triclinic NiBiO3, calculated at 600 K; r2SCAN+U; median mean free path of heat-carrying phonons 18 nm; median group velocity of heat-carrying phonons 2.5 km s⁻¹; thermal-conductivity-weighted median phonon lifetime 5.7 ps
RbK3Au2As2 (Pm), at 300 K; r2SCAN+rVV10; median mean free path of heat-carrying phonons 15 nm; median group velocity of heat-carrying phonons 1.5 km s⁻¹; thermal-conductivity-weighted median phonon lifetime 9.1 ps
Ba3Te2S (P-3m1), at 300 K; r2SCAN+rVV10; median mean free path of heat-carrying phonons 22 nm; median group velocity of heat-carrying phonons 1.6 km s⁻¹; thermal-conductivity-weighted median phonon lifetime 14 ps
BiCaSbO6 (P-31c), calculated at 600 K; r2SCAN; median mean free path of heat-carrying phonons 17 nm; median group velocity of heat-carrying phonons 2.6 km s⁻¹; thermal-conductivity-weighted median phonon lifetime 6.6 ps
wurtsalt ZrZnN2, calculated at 600 K; r2SCAN; median mean free path of heat-carrying phonons 7.8 nm; median group velocity of heat-carrying phonons 3.3 km s⁻¹; thermal-conductivity-weighted median phonon lifetime 1.7 ps
Y3AlO6 (Cmc21), at 600 K; r2SCAN; median mean free path of heat-carrying phonons 18 nm; median group velocity of heat-carrying phonons 3.5 km s⁻¹; thermal-conductivity-weighted median phonon lifetime 3.8 ps
Y4C7 (P21/c), at 600 K; r2SCAN; median mean free path of heat-carrying phonons 19 nm; median group velocity of heat-carrying phonons 3.2 km s⁻¹; thermal-conductivity-weighted median phonon lifetime 6.1 ps
WAg2S4 (P-42m), calculated at 300 K; r2SCAN+rVV10; median mean free path of heat-carrying phonons 24 nm; median group velocity of heat-carrying phonons 2.0 km s⁻¹; thermal-conductivity-weighted median phonon lifetime 16 ps
Ir3Si4 (Pnma), calculated at 600 K; r2SCAN; median mean free path of heat-carrying phonons 20 nm; median group velocity of heat-carrying phonons 2.4 km s⁻¹; thermal-conductivity-weighted median phonon lifetime 8.3 ps
RhAsS (Pca21), at 600 K; r2SCAN; median mean free path of heat-carrying phonons 60 nm; median group velocity of heat-carrying phonons 3.4 km s⁻¹; thermal-conductivity-weighted median phonon lifetime 16 ps
AlTaO4 (Pbcn), at 600 K; r2SCAN; median mean free path of heat-carrying phonons 15 nm; median group velocity of heat-carrying phonons 3.3 km s⁻¹; thermal-conductivity-weighted median phonon lifetime 4.4 ps
Ca2CoTeO6 (P21/c), at 600 K; r2SCAN+U; median mean free path of heat-carrying phonons 11 nm; median group velocity of heat-carrying phonons 3.3 km s⁻¹; thermal-conductivity-weighted median phonon lifetime 2.8 ps
GaCrSbO6 (P42nm), at 600 K; r2SCAN+U; median mean free path of heat-carrying phonons 19 nm; median group velocity of heat-carrying phonons 3.9 km s⁻¹; thermal-conductivity-weighted median phonon lifetime 4.0 ps
ZnIrAsO6 (P-31c), at 300 K; r2SCAN; median mean free path of heat-carrying phonons 35 nm; median group velocity of heat-carrying phonons 2.9 km s⁻¹; thermal-conductivity-weighted median phonon lifetime 11 ps
Dy2Be2GeO7 (P-421m), at 300 K; r2SCAN; median mean free path of heat-carrying phonons 86 nm; median group velocity of heat-carrying phonons 3.3 km s⁻¹; thermal-conductivity-weighted median phonon lifetime 22 ps
Ti2MgO5 (Cmc21), calculated at 300 K; r2SCAN; median mean free path of heat-carrying phonons 41 nm; median group velocity of heat-carrying phonons 4.1 km s⁻¹; thermal-conductivity-weighted median phonon lifetime 7.5 ps
InIr2Nb2Sb (I-42d), calculated at 300 K; r2SCAN; median mean free path of heat-carrying phonons 83 nm; median group velocity of heat-carrying phonons 2.5 km s⁻¹; thermal-conductivity-weighted median phonon lifetime 27 ps
NdTlS2 (R-3m), calculated at 300 K; r2SCAN+rVV10; median mean free path of heat-carrying phonons 10 nm; median group velocity of heat-carrying phonons 2.0 km s⁻¹; thermal-conductivity-weighted median phonon lifetime 5.2 ps
Ag3Gd2CsSe5 (Cmcm), calculated at 300 K; r2SCAN+rVV10; median mean free path of heat-carrying phonons 31 nm; median group velocity of heat-carrying phonons 1.6 km s⁻¹; thermal-conductivity-weighted median phonon lifetime 14 ps
NbGaCa2O6 (P21/c), calculated at 600 K; r2SCAN; median mean free path of heat-carrying phonons 11 nm; median group velocity of heat-carrying phonons 3.7 km s⁻¹; thermal-conductivity-weighted median phonon lifetime 2.5 ps
V2CuBaNa2O8 (C2/c), calculated at 300 K; r2SCAN; median mean free path of heat-carrying phonons 14 nm; median group velocity of heat-carrying phonons 2.3 km s⁻¹; thermal-conductivity-weighted median phonon lifetime 5.7 ps
Zn2SiO4-V, calculated at 300 K; r2SCAN; median mean free path of heat-carrying phonons 41 nm; median group velocity of heat-carrying phonons 3.7 km s⁻¹; thermal-conductivity-weighted median phonon lifetime 9.5 ps
GaInAsP (R3m), calculated at 600 K; r2SCAN+rVV10; median mean free path of heat-carrying phonons 110 nm; median group velocity of heat-carrying phonons 2.5 km s⁻¹; thermal-conductivity-weighted median phonon lifetime 44 ps
MnPSe3 (C2/m), calculated at 300 K; r2SCAN+rVV10; median mean free path of heat-carrying phonons 48 nm; median group velocity of heat-carrying phonons 2.2 km s⁻¹; thermal-conductivity-weighted median phonon lifetime 19 ps